Simulation summary

Within HSE06 on r²SCAN geometries, a Zn atom (bonded to 4 O at 1.87 to 2.10 Å) in melt-quenched amorphous InGaZnO4 (quench rate 270 K/ps) (defect-free, melt-quenched sample 3) (remark: such values missed their lab check; a learned potential made the glass) is found to have a ⁶⁷Zn quadrupolar coupling constant C_Q of 23.1 MHz.